Computed values

## monolayer h-BN on ZrSiSe
r2SCAN+rVV10 results
Wad (unrelaxed): 0.270 J/m²
interlayer distance: 3.459 angstrom
contact work function: 4.900 eV
shift of the vacuum level caused by the 2D overlayer: -0.177 eV

## La2Ni3 on 6H-SiC(000-1)
DFT (r2SCAN) results
interface energy: 0.86 J/m²

## interface between Ir(111) and TiO₂(110) (rutile structure)
r2SCAN+rVV10 results
interfacial distance: 1.96 angstrom

## PdS₂(001) on t-ZrO₂(001)
r2SCAN+rVV10 results
work of separation: 0.34 J/m²
shortest film–substrate distance: 2.87 angstrom
interfacial dipole shift: -0.21 eV

## amorphous Ho0.9Si0.1O1.55 on GaN
dielectric-dependent PBE0 results
remark: a learned potential made the glass; 4f levels left out
calculated insulator band gap: 5.831 eV

## Ti₄P₃/SiGe(001)
DFT (r2SCAN) results
interface energy: 1.19 J/m²

## film of Cu(100) on ScAlN₂(010) [wurtzite (10-10)]
r2SCAN+rVV10 with HSE06 band edges results
remark: this method failed a lab check: a barrier's change between two metals on one substrate
n-type SBH: 2.23 eV
p-type SBH: 1.98 eV

## film of YPt₂(110) on rhombohedral LaAlO₃(101̄4)
r2SCAN+rVV10 with HSE06 band edges results
remark: this method failed a lab check: a barrier's change between two metals on one substrate
n-type SBH: 2.22 eV
p-type SBH: 3.03 eV